{"compound": "Li3MgTaO5", "space_group": "P-1", "system": "start: r²SCAN", "method": "G0W0 from r2SCAN", "minimum direct G0W0 band gap (r2SCAN starting point) [eV]": 7.38, "difference between the direct and fundamental band gaps (G0W0 from r2SCAN) [eV]": 0.15}
{"compound": "Bi₂Th₃O₇Se₂", "space_group": "R3̄m, No. 166", "method": "r2SCAN+rVV10", "E_form [eV per atom]": -2.98}
{"compound": "Ca₂Sb", "space_group": "I4/mmm, No. 139", "measured": "Ca2Sb (I4mm): density 3.65 g/cm³ (single crystal)", "method": "PBE", "calculated density [g/cc]": 3.51, "formation energy with respect to competing phases [meV atom⁻¹]": -6, "cohesive energy [eV per atom]": 3.06, "DOS at E_F [per eV per atom]": 0.20}
{"compound": "TlFeO2", "space_group": "R-3c", "method": "r2SCAN", "theoretical minimum direct energy gap [eV]": 2.53}